Simulation summary

## Zr(NEtMe)4 adsorbed on α-cristobalite SiO2(101) with 4.9 F per nm², coverage 0.61 × 10¹⁴ cm⁻², molecular state
HSE06-D3//r2SCAN+rVV10 results
remark: not checked against measurements
adsorption energy E_ads (negative = exothermic): -0.79 eV

## 4H-SiC [P63mc], beryllium–scandium defect pair (Be_Si–Sc_Si), lowest-energy configuration for each charge state
HSE06 results
remark: it may have changed its form; not checked against measurements
change in defect formation energy at +2% biaxial strain in the (001) plane for charge state -1, with the Fermi level at the VBM: -228 meV

## InP, aluminum in an interstitial position, charge state +2, 1 unpaired electron
HSE06 results
Al self-force constant (same in all directions): 7.2 eV/Å²

## rutile SnO2, gallium–hydrogen defect pair (Ga_Sn–H_i), charge +1, spin 1/2, about C1 symmetry, nucleus: Ga with 6 O at 1.88 to 2.25 Å, part of the defect, 2.25 Å from the atom with the most spin
r2SCAN on HSE06 geometries results
remark: the isotropic part lacks core polarization; in a test radical the isotropic part was over 25% off the all-electron value
isotropic hf interaction constant a of ⁶⁹Ga: -23.2 MHz
b(⁶⁹Ga) (axial hf term, A∥ = a + 2b): 0.41 MHz

## hexagonal V2AlC [P63/mmc], MAX phase, shear system (0001)[2-1-10], all other stress components held at zero
PBEsol results
true shear stress τ at γ = 1.4%: 2.23 GPa
true shear stress τ at γ = 3.5%: 5.49 GPa
true shear stress τ at γ = 7%: 10.3 GPa
true shear stress τ at γ = 10.5%: 13.9 GPa
true shear stress τ at γ = 12.2%: 15.0 GPa
true shear stress τ at γ = 14%: 15.4 GPa

## CH3CH2I* → C2H5* + I* on Rh(111) at a MeCp precoverage of 1.9 nm⁻², supercell area of 1.57 nm²
r2SCAN+rVV10//rev-vdW-DF2 results
remark: the same calculation in rev-vdW-DF2 missed its lab check on clean surfaces' barriers; any barrier to entering the layer is left out; the slab's lower magnetic state isn't used
apparent activation energy relative to the gas-phase reactant: -0.98 eV

## gaseous Cu(acac)(thf), name: (acetylacetonato)(tetrahydrofuran)copper
G0W0@ωB97X-D3(BJ)//ωB97X-D3(BJ) results
remark: not checked against measurements
IE of occupied level 13, numbered from the top with degenerate levels merged: 13.0 eV
IE of occupied level 14, numbered from the top with degenerate levels merged: 13.2 eV
IE of occupied level 15, numbered from the top with degenerate levels merged: 13.7 eV
IE of occupied level 16, numbered from the top with degenerate levels merged: 13.7 eV
IE of occupied level 17, numbered from the top with degenerate levels merged: 14.4 eV
IE of occupied level 18, numbered from the top with degenerate levels merged: 14.9 eV

## a-ZrO2 on a-Al2O3, O atom (bonded to 3 Zr at 2.03 to 2.27 Å; 1.7 Å from the defect's centre; 2.6 Å into the amorphous ZrO2 from the interface) at an O vacancy (charge 0; 4.1 Å into the amorphous ZrO2 from the interface) in a stack
HSE06 ΔSCF results
remark: atoms' shifts narrowly missed their lab check; one small model of the interface; includes a wider rearrangement of the stack
O 1s CLS vs. mean BE inside defect-free a-ZrO2: 0.22 eV

## ZnSe, indium–vacancy defect pair (In_Zn–V_Se), lowest-energy configuration for each charge state
HSE06 results
remark: the pair may not be bound; not checked against measurements
minimum principal component of the elastic dipole tensor, charge state +3, Fermi level at the valence band maximum (positive for expansion): 15.8 eV
intermediate principal component of the defect elastic dipole in charge state +3, Fermi energy at the valence-band maximum, positive for a defect that expands the host: 16.1 eV
largest principal value of the elastic dipole tensor in charge state +3 with the Fermi level at the VBM (positive for lattice expansion): 16.1 eV

## wurtzite CdSe (P63mc) with Ga on 2.78% of the Cd sites (4.9×10²⁰ cm⁻³), periodic array of neutral dopants, at the undoped r2SCAN+rVV10 lattice, no spin-orbit coupling
r2SCAN results
remark: not checked against measurements
E_F − E_C (undoped host with the same number of electrons in jellium): 1.100 eV

## the gas-phase dissociative electron attachment e⁻ + MgCp(CF3) → MgCp + CF3⁻
B2GP-PLYP-D3(BJ)//ωB97X-D3(BJ) results
remark: not checked against measurements
thermodynamic threshold (T = 0 K): 1.26 eV

## monoclinic YAl3N4 [Cm], gold substituting for aluminum, ordered alloy, Wyckoff position 2a, coordinated by 4 N at an average distance of 1.96 Å
r2SCAN with HSE06 band edges results
remark: spin-orbit coupling matters here, and is left out; less sure for a partly filled d or f shell; a charge may not be stable; an unsure finite-size correction; the carriers may be the host's own; the host's gap may be too narrow
charge-state transition level (+4/+3) referenced to the VBM: 0.26 eV
charge-state transition level (+4/+3) under the CBM: 3.45 eV

## fluorinated wurtzite ZnO(0001) at a bridging F density of 5.6 per square nanometre, etch step *ZnF + HCl(g) → *ZnF-Cl + H (on 1 F), where Cl is shared with Zn (HCl splitting its H-Cl bond), Zn site with starting neighbours O 1.93 Å, O 1.93 Å, O 1.94 Å, F 2.07 Å, cell area 1.08 nm²
r2SCAN+rVV10 results
remark: not checked against measurements; other bonds change too; the polar slab has an unscreened field
ΔE of the same dissociation, separated reactants to lowest-energy product found, bonding not necessarily as in the equation: -1.53 eV

## an extra B atom in amorphous Ti35Al15N50, in one cell, at the highest saddle of the easiest endless path, with nearby atoms N 1.43, N 1.44, Ti 2.23, Ti 2.33, Ti 2.53 Å away, without zero-point energy
PBEsol on rescaled r2SCAN geometries results
remark: not checked against measurements; a cell of the glass isn't fully settled; the settled glass's own saddles weren't calculated, which makes the barrier unsure; for H in metallic glasses such barriers are mostly above the measured ones; a learned potential made the glass
permeation activation energy of boron per atom, relative to α-rhombohedral B: 1.76 eV

## Hf on In's site near the interface of amorphous HfO2 on amorphous In3GaZn2O8, 3.1 Å into the amorphous In3GaZn2O8 from interface 1, at a site bonded to 5 O
HSE06 results
remark: one site in one model
net spin polarization N↑ − N↓ in charge state +1: 0.00 Bohr magnetons
nearest-neighbour distance of the Hf atom (Hf–O), q = +1: 1.961 angstrom
q_IAO(Hf), charge state +1: 1.55 e

## ferroelectric orthorhombic HfO2, silicon–zirconium defect pair (Si_Hf–Zr_Hf), q = 0, point group C1
HSE06 at r2SCAN's lattice results
mean Si–O distance (defect Si to 2 O neighbours): 1.747 angstrom